Formula & System & Theory & Remark & Reaction energy (each species adsorbed separately) [eV] \\
\hline
CH$_{3}$OH* → CH$_{2}$OH* + H* on Mo(110) precovered with 4.5 N(CH$_{3}$)$_{2}$/nm² & periodic surface cell of 1.12 square nanometres & optB88-vdW//rev-vdW-DF2 & not checked against measurements; the layer rearranges into a higher form than its reference, and a lower one may exist & -0.34 \\